r2SCAN gives Sb2S3 in P21/m an elastic Debye temperature θ_D of 194.1 K. Measurements on Sb2S3 (orthorhombic, Pnma) find a Debye temperature of 310 K.